Computed values

Compound, Space group, System, Functional, Result
BaTe3O8, P42/m, gap: G0W0, the Bethe-Salpeter equation (on r²SCAN's bands), lowest singlet exciton binding energy from the Bethe–Salpeter equation 0.450 eV; energy separation from S1 to the first bright excitonic state 206 meV; energy of the first non-dark singlet exciton relative to the lowest singlet 206 meV; first bright exciton's total oscillator strength 2.50 per nm³; oscillator strength of the first bright exciton along its strongest polarization direction 7.5 per nm³; singlet–triplet energy gap ΔEST 164.3 meV
PbTi2O6, C2/m, -, the Bethe-Salpeter equation (on r²SCAN's bands), lowest singlet exciton binding energy from the Bethe–Salpeter equation 0.219 eV; singlet–triplet energy gap ΔEST 23.8 meV; energy of the first non-dark singlet exciton relative to the lowest singlet 111 meV
NaN3, C2/m, gap: G0W0, the Bethe-Salpeter equation (on r²SCAN's bands), lowest singlet exciton binding energy from the Bethe–Salpeter equation 3.907 eV; energy separation from S1 to the first bright excitonic state 2800 meV; energy of the first non-dark singlet exciton relative to the lowest singlet 469 meV; first bright exciton's total oscillator strength 0.19 per nm³; oscillator strength of the first bright exciton along its strongest polarization direction 0.6 per nm³; singlet–triplet energy gap ΔEST 1062.1 meV
SmHgW2O8, P-1, -, the Bethe-Salpeter equation (on r²SCAN's bands), lowest singlet exciton binding energy from the Bethe–Salpeter equation 0.766 eV; energy separation from S1 to the first bright excitonic state 0.000 meV; first bright exciton's total oscillator strength 1.42 per nm³; oscillator strength of the first bright exciton along its strongest polarization direction 4.3 per nm³; singlet–triplet energy gap ΔEST 639.2 meV
SiO(SeO3), P21/c, -, the Bethe-Salpeter equation (on r²SCAN's bands), lowest singlet exciton binding energy from the Bethe–Salpeter equation 2.590 eV; singlet–triplet energy gap ΔEST 712.8 meV; oscillator strength of the first bright exciton along its strongest polarization direction 1.8 per nm³; first bright exciton's total oscillator strength 0.61 per nm³; energy of the first non-dark singlet exciton relative to the lowest singlet 0.000 meV; energy separation from S1 to the first bright excitonic state 0.000 meV
KNaMg2H2F4, P4/mmm, -, the Bethe-Salpeter equation (on r²SCAN's bands), lowest singlet exciton binding energy from the Bethe–Salpeter equation 1.462 eV; energy separation from S1 to the first bright excitonic state 0.000 meV; energy of the first non-dark singlet exciton relative to the lowest singlet 0.000 meV; first bright exciton's total oscillator strength 5.57 per nm³; oscillator strength of the first bright exciton along its strongest polarization direction 8.4 per nm³; singlet–triplet energy gap ΔEST 850.6 meV
K6NiC8, I4/mmm, -, the Bethe-Salpeter equation (on r²SCAN's bands), lowest singlet exciton binding energy from the Bethe–Salpeter equation 1.224 eV; energy separation from S1 to the first bright excitonic state 0.000 meV; energy of the first non-dark singlet exciton relative to the lowest singlet 0.000 meV; first bright exciton's total oscillator strength 0.20 per nm³; oscillator strength of the first bright exciton along its strongest polarization direction 0.6 per nm³; singlet–triplet energy gap ΔEST 361.0 meV
Na2Pt, Pn-3m, -, the Bethe-Salpeter equation (on r²SCAN's bands), lowest singlet exciton binding energy from the Bethe–Salpeter equation 0.473 eV; singlet–triplet energy gap ΔEST 287.2 meV; oscillator strength of the first bright exciton along its strongest polarization direction 0.4 per nm³; first bright exciton's total oscillator strength 0.39 per nm³; energy of the first non-dark singlet exciton relative to the lowest singlet 35 meV; energy separation from S1 to the first bright excitonic state 35 meV
K(BF4)Xe2, I-4, -, the Bethe-Salpeter equation (on r²SCAN's bands), lowest singlet exciton binding energy from the Bethe–Salpeter equation 1.820 eV; singlet–triplet energy gap ΔEST 228.7 meV; oscillator strength of the first bright exciton along its strongest polarization direction 6.9 per nm³; first bright exciton's total oscillator strength 4.60 per nm³; energy of the first non-dark singlet exciton relative to the lowest singlet 0.000 meV; energy separation from S1 to the first bright excitonic state 0.000 meV
Li4Al3NbO8, R3m, gap: G0W0, the Bethe-Salpeter equation (on r²SCAN's bands), lowest singlet exciton binding energy from the Bethe–Salpeter equation 0.567 eV; energy separation from S1 to the first bright excitonic state 0.000 meV; energy of the first non-dark singlet exciton relative to the lowest singlet 0.000 meV; first bright exciton's total oscillator strength 1.02 per nm³; oscillator strength of the first bright exciton along its strongest polarization direction 1.5 per nm³; singlet–triplet energy gap ΔEST 119.5 meV
lead fluorosilicate (PbSiF6), C2/c, -, the Bethe-Salpeter equation (on r²SCAN's bands), lowest singlet exciton binding energy from the Bethe–Salpeter equation 1.141 eV; energy separation from S1 to the first bright excitonic state 0.000 meV; energy of the first non-dark singlet exciton relative to the lowest singlet 0.000 meV; first bright exciton's total oscillator strength 7.51 per nm³; oscillator strength of the first bright exciton along its strongest polarization direction 22.5 per nm³; singlet–triplet energy gap ΔEST 984.9 meV
Mg2(NO3)(OH)3, P21, -, the Bethe-Salpeter equation (on r²SCAN's bands), lowest singlet exciton binding energy from the Bethe–Salpeter equation 4.210 eV; energy separation from S1 to the first bright excitonic state 2720 meV; energy of the first non-dark singlet exciton relative to the lowest singlet 2720 meV; singlet–triplet energy gap ΔEST 462.2 meV
CuGa2F7, C2/c, -, the Bethe-Salpeter equation (on r²SCAN's bands), lowest singlet exciton binding energy from the Bethe–Salpeter equation 1.311 eV; energy separation from S1 to the first bright excitonic state 1099 meV; energy of the first non-dark singlet exciton relative to the lowest singlet 859 meV; first bright exciton's total oscillator strength 0.27 per nm³; oscillator strength of the first bright exciton along its strongest polarization direction 0.8 per nm³; singlet–triplet energy gap ΔEST 732.2 meV
beta-K2SO4-type rubidium tetrabromozincate, -, -, the Bethe-Salpeter equation (on r²SCAN's bands), lowest singlet exciton binding energy from the Bethe–Salpeter equation 0.764 eV; energy separation from S1 to the first bright excitonic state 0.000 meV; energy of the first non-dark singlet exciton relative to the lowest singlet 0.000 meV; first bright exciton's total oscillator strength 1.34 per nm³; oscillator strength of the first bright exciton along its strongest polarization direction 4.0 per nm³; singlet–triplet energy gap ΔEST 302.2 meV
K2LiCoH6, Pnnm, -, the Bethe-Salpeter equation (on r²SCAN's bands), lowest singlet exciton binding energy from the Bethe–Salpeter equation 2.427 eV; singlet–triplet energy gap ΔEST 479.2 meV; oscillator strength of the first bright exciton along its strongest polarization direction 0.5 per nm³; first bright exciton's total oscillator strength 0.16 per nm³; energy of the first non-dark singlet exciton relative to the lowest singlet 1736 meV; energy separation from S1 to the first bright excitonic state 1737 meV
CsSmW2O8, C2/c, -, the Bethe-Salpeter equation (on r²SCAN's bands), lowest singlet exciton binding energy from the Bethe–Salpeter equation 1.067 eV; singlet–triplet energy gap ΔEST 439.8 meV; oscillator strength of the first bright exciton along its strongest polarization direction 0.6 per nm³; first bright exciton's total oscillator strength 0.19 per nm³; energy of the first non-dark singlet exciton relative to the lowest singlet 67 meV; energy separation from S1 to the first bright excitonic state 231 meV